a free-standing (001) film of 6 cation layers cut from polar orthorhombic (Pca21) HfO2, polar axis c, 1×2 cell, with 2 × (OH⁻ added on the positive face and H⁺ added on the negative face), doped with 1 Ca for Hf and 1 O vacancy per 52 Å² cell, dopants in the outermost cation layer at the polarization's negative face; r2SCAN+rVV10 (remark: this method missed its lab check); segregation energy from the film's middle (negative if favorable): -0.993 eV per Ca
isolated MgO(100) slab of 7 cation planes built from the B1 (Fm-3m) phase, 3×3 cell, bare, doped with 1 Ca for Mg per 79 Å² cell, dopants in the second cation layer; PBEsol on r2SCAN+rVV10 geometries (remark: the same calculation in r2SCAN+rVV10 missed its lab check); segregation energy from the film's middle (negative if favorable): -0.034 eV per Ca